- FeGa2 [P4/mmm]: r2SCAN calculated band gap 0.00 eV
- MgB2ZrO6 [R-3], -1.5% biaxial strain parallel to (0001): PBEsol volume 9.7 Å³/atom